According to HSE06 hybrid DFT, the (Y_Al + V_Al) complex in sapphire (aluminum oxide) (charge-state-specific ground-state geometry) (remark: not checked against measurements) has a min eig(P_ij), elastic dipole tensor, q = -3, E_F − E_VBM = 0 (positive for expansion) of 21.7 eV, a middle eigenvalue of the elastic dipole tensor, charge state -3, E_F at the valence band maximum (positive for lattice expansion) of 33.1 eV and a largest principal value of the elastic dipole tensor in charge state -3 with the Fermi level at the VBM (positive for lattice expansion) of 43.7 eV.
According to HISS, a silicon dangling bond back-bonded to three N atoms with an S atom added, near the interface of SiO2 on Si3N4 (z = 6.8 Å into amorphous Si3N4, with z = 0 at interface 1) (remark: one site in one model; one charge is only metastable; the glass itself may hold the carrier; a lower structure may be missing; the passivant doesn't stay bonded at the defect; the defect moves or rebonds away from this site; its rebonding leaves an atom further out short of a bond; the same calculation in HSE06 missed its lab check) has a (+4/+3) charge transition level above the VBM of amorphous Si3N4 of -0.03 eV.
According to HSE06 hybrid DFT, the (Zn_Ga + F_i) complex in gallium(III) nitride (charge -1, spin 1/2, about Cs symmetry, nucleus: Ga with 4 N at 1.94 to 1.95 Å, 4.14 Å from the atom with the most spin, mean of 2 alike) (remark: the isotropic part lacks core polarization) has a ⁶⁹Ga A-tensor eigenvalue of least magnitude of -0.29 MHz, an intermediate-magnitude principal value of the ⁶⁹Ga hyperfine tensor of -4.76 MHz and a largest-magnitude principal value of the ⁶⁹Ga hyperfine tensor of -5.17 MHz.
At the RPBE//r²SCAN+rVV10 level, the reaction CH3* → CH3(g) (desorption of a radical) at a surface Al atom on otherwise clean (110)-oriented AlSb surface (an adjacent Sb free of adsorbates, cell area 1.61 nm²) (remark: not checked against measurements) shows a ΔE_des of 1.48 eV.